With ωB97M-V/SMD//B3LYP-D4 with 12 explicit outer waters and a learned potential's vibrations, we obtain for the aqueous conversion of [NbO(C4H4O6)(OH)2]⁻ (octahedral, singlet, ligand bound by 1 alcohol OH and 2 carboxyl O, protonated at alcohol O and coordinated alcohol O) to [NbO(C4H4O6)(OH)2]⁻ (octahedral, singlet, ligand bound by 1 alcohol O and 2 carboxyl O, protonated at alcohol O and carboxyl O) (ligand, in any protonation state: L-tartrate) (remark: not checked against measurements; unsure by about 10 kJ/mol) a standard Gibbs energy change at 25 °C of 5.0 kJ/mol.
Calculations on the aqueous conversion of [Hg(CH3N5)(OH)(H2O)2]⁺ (distorted seesaw, singlet, ligand bound by 1 ring N, protonated at ring N) to [Hg(CH3N5)(OH)]⁺ (linear, singlet, ligand bound by 1 ring N, protonated at ring N) (balanced by liquid water; ligand, in any protonation state: 5-aminotetrazolate) with PBE0-D3(BJ)/SMD//B3LYP-D4 with no outer waters (remark: not checked against measurements) yield a standard Gibbs energy change at 25 °C of -9.2 kJ/mol.
With PBE0-D3(BJ)/SMD//B3LYP-D4 with no outer waters, we obtain for the aqueous conversion of [Zn(HO2)(H2O)5]⁺ (octahedral, singlet, ligand bound by 1 O, protonated at O) to [Zn(HO2)(H2O)4]⁺ (trigonal bipyramidal, singlet, ligand bound by 1 O, protonated at O) (balanced by liquid water; ligand, in any protonation state: peroxide) (remark: not checked against measurements) a standard Gibbs energy change at 25 °C of -3.1 kJ/mol.
With LC-ωPBE-D3(BJ)/SMD//B3LYP-D4 with no outer waters, we obtain for the reaction [ZnBr(H2O)5]⁺ (octahedral, singlet) → [ZnBr(H2O)4]⁺ (trigonal bipyramidal, singlet) in water (balanced with H2O(l)) (remark: not checked against measurements) a standard Gibbs energy change at 25 °C of -7.7 kJ/mol.
With LC-ωPBE-D3(BJ)/SMD//B3LYP-D4 with no outer waters, we obtain for the aqueous conversion of [Cu(CHN4)(H2O)4]⁺ (square pyramidal, doublet, ligand bound by 1 ring N) to [Cu(CHN4)(H2O)5]⁺ (octahedral, doublet, ligand bound by 1 ring N) (balanced by liquid water; ligand, in any protonation state: tetrazolate) (remark: not checked against measurements) a standard Gibbs energy change at 25 °C of 8.7 kJ/mol.
With r2SCAN-D4/SMD//B3LYP-D4 with no outer waters, we obtain for the aqueous conversion of [Ni(HO2)2(H2O)4] (octahedral, triplet, ligand bound by 2 O, protonated at O ×2) to [Ni(HO2)2(H2O)3] (square pyramidal, triplet, ligand bound by 2 O, protonated at O ×2) (balanced by liquid water; ligand, in any protonation state: peroxide) (remark: not checked against measurements) a standard Gibbs energy change at 25 °C of 9.7 kJ/mol.
Calculations on the aqueous conversion of [Co(HO2)(H2O2)(O2)(H2O)3] (octahedral, quintet, ligand bound by 2 O and 1 OH, protonated at O ×2 and coordinated O) to [Co(HO2)3(H2O)3] (octahedral, singlet, ligand bound by 3 O, protonated at O ×3) (balanced by liquid water; ligand, in any protonation state: peroxide) with PBE0-D3(BJ)/SMD//B3LYP-D4 with no outer waters (remark: not checked against measurements; a ligand is largely a radical, so the oxidation state is only formal) yield a standard Gibbs energy change at 25 °C of 54.5 kJ/mol.
Calculations on the aqueous conversion of [Cu(C2H3N3)(H2O)5]²⁺ (octahedral, doublet, ligand bound by 1 ring N, protonated at ring N) to [Cu(C2H3N3)(H2O)4]²⁺ (square pyramidal, doublet, ligand bound by 1 ring N, protonated at ring N) (balanced by liquid water; ligand, in any protonation state: 1,2,3-triazole) with PBE0-D3(BJ)/SMD//B3LYP-D4 with no outer waters (remark: not checked against measurements) yield a standard Gibbs energy change at 25 °C of 5.8 kJ/mol.